Compound & System & Theory & Remark & Vacancy binding energy, E$_{b}$, with a neighbouring Ti vacancy (positive if attractive) [eV] \\
\hline
Cu atom occupying an Ti site in amorphous Ti$_{47}$N$_{33}$O$_{20}$ & mean over sites & RPBE on r2SCAN geometries & not checked against measurements; a learned potential made the glass; only 1 site gave a value; sites were chosen for an easy hop of the host's atom & -0.28 \\
Pd on Ti's site in amorphous Ti42C17N41 & mean over sites & r2SCAN & not checked against measurements; a learned potential made the glass; some hops differ from the host atom's; only 1 site gave a value; sites were chosen for an easy hop of the host's atom & 0.74 \\